Calculated properties

- Cs2U3(HPO3)4(PO4)2 [C2/m]: r²SCAN+U compression modulus 33 GPa
- Ba6W2ON6 [R-3]: DFT-r2SCAN compression modulus 56 GPa
- Au2CuAl [No. 225]: DFT-r2SCAN compression modulus 154 GPa
- Rb2Be2Si2O7 [No. 34]: DFT-r2SCAN compression modulus 55 GPa
- Ca3Pt3Ga8 [No. 12]: DFT-r2SCAN compression modulus 91 GPa
- Mo2Ir3B5 [No. 44]: DFT-r2SCAN compression modulus 311 GPa
- WMoSe4 [P-6m2]: r²SCAN+rVV10 compression modulus 51 GPa
- NdBi2O4Cl [No. 123]: DFT-r2SCAN compression modulus 73 GPa
- Zr4O [Pm-3m]: DFT-r2SCAN compression modulus 131 GPa
- HfPd2Cu [I4/mmm]: DFT-r2SCAN compression modulus 181 GPa
- ScFePt6 [No. 123]: DFT-r2SCAN compression modulus 232 GPa
- Ba2AuScO6 [No. 225]: DFT-r2SCAN compression modulus 151 GPa
- TiCo2Rh [No. 123]: DFT-r2SCAN compression modulus 196 GPa
- BaCu2Se2 [No. 70]: DFT-r2SCAN compression modulus 61 GPa
- MgTi4O8 [No. 216]: r²SCAN+U compression modulus 127 GPa
- Ca3AgIn3Sn2 [P-62m]: DFT-r2SCAN compression modulus 49 GPa
- Ni2In-type MnPtGa: DFT-r2SCAN compression modulus 150 GPa
- Ba2PdSi [No. 160]: r²SCAN+rVV10 compression modulus 18 GPa
- Mg3PtBi [P21/m]: DFT-r2SCAN compression modulus 48 GPa
- Ti3Se2S4 [No. 156]: r²SCAN+rVV10 compression modulus 40 GPa
- SrCaMgAs2 [No. 36]: r²SCAN+rVV10 compression modulus 46 GPa
- Y2Ni4Ge3Si [P-4m2]: DFT-r2SCAN compression modulus 139 GPa
- Rb3Pr3P4S16 [P-1]: r²SCAN+rVV10 compression modulus 20 GPa
- B2 indium monotelluride: r²SCAN+rVV10 compression modulus 46 GPa; vs observed: bulk modulus = 90.2 GPa (8-coordinate, high-pressure phase)